Simulation summary

Y₃Mn₂Sb₃O₁₄ (space group R3̄m, rhombohedral) was studied in r²SCAN+U, where its gap slope with pressure equals 7.8 meV/GPa, its calculated gap slope with log volume equals -1.37 eV, its calculated least direct gap slope with log volume equals -1.37 eV, its log moment slope with log volume equals 0.03 and its hydrostatic bulk modulus equals 174 GPa. ZrO(SO4) (space group C2/c) was studied in r2SCAN, where its gap slope with pressure equals 22.9 meV/GPa, its calculated gap slope with log volume equals -1.05 eV, its calculated least direct gap slope with log volume equals -1.04 eV and its hydrostatic bulk modulus equals 45.9 GPa. Within r2SCAN, ZnSn(SO4)2 (space group R-3) is found to have a gap slope with pressure of 95.4 meV/GPa, a calculated gap slope with log volume of -6.57 eV, a calculated least direct gap slope with log volume of -9.26 eV and a hydrostatic bulk modulus of 68.9 GPa. hexagonal GST-147 (space group P3̄m1, trigonal) was studied in r²SCAN+rVV10, where its gap slope with pressure equals -155 meV/GPa, its calculated gap slope with log volume equals 4.71 eV, its calculated least direct gap slope with log volume equals 7.01 eV and its hydrostatic bulk modulus equals 30.4 GPa.